gaseous Ag(MeCp)⁺, doublet, cation of: (methylcyclopentadienyl)silver by ωB97X-D3(BJ) => zero-point energy 2.983 eV